The band of the skeletal bend at Mo bonded to three N and O (mixed with the skeletal bend at C bonded to three C and N; the lower in wavenumber of 2 such; 2 modes per cell) at the reacting site after the step O-H* + Mo(NtBu)2(NMe2)2 → O-Mo(NtBu)2(NMe2)* + HNMe2 on α-cristobalite SiO₂(101) surface with 4.9 single silanol groups per nm² (1.6 nm² cell) was studied in r²SCAN+rVV10 (remark: the product may have lower forms; less sure, as it couples to atoms that were held), where its relative contribution of the named vibration to the band equals 37 %.